DFT results

compound; functional; interfacial energy σ [J/m²]
Ta3Sn deposited on AlN(000-1); DFT-r2SCAN; 2.19
ScRh3 deposited on SiGe(100); DFT-r2SCAN; -1.50
ZrN on ZnO(0001); DFT-r2SCAN; -2.63
Ru2Si on SiGe(110); DFT-r2SCAN; -0.01
Nb4N5 deposited on 6H-SiC(0001); DFT-r2SCAN; 0.72
YGe deposited on BeTe(001); DFT-r2SCAN; -0.16
RuAl on Si(111); DFT-r2SCAN; 0.26
PdSi deposited on CdSe(10-10); DFT-r2SCAN; 0.74
TiZn2 deposited on InGaAs2(110); DFT-r2SCAN; 0.46
Ta2Si deposited on Si(111), with Ge segregation; DFT-r2SCAN; 1.47
Y3Si5 deposited on Si(111), with S segregation; DFT-r2SCAN; -0.07
Nb3Te4 deposited on AlP(001); DFT-r2SCAN; 0.73